{"compound": "Sr₃YMg₄", "space_group": "P4/mmm", "system": "(100) slab, top layer Sr₃Y, then 4 Mg", "method": "r2SCAN meta-GGA", "vacuum work function [eV]": 2.70}
{"compound": "Heusler Pd2HfSn", "space_group": "Fm-3m", "system": "(100) surface, ending in 2 Pd over HfSn", "method": "r2SCAN meta-GGA", "vacuum work function [eV]": 4.41}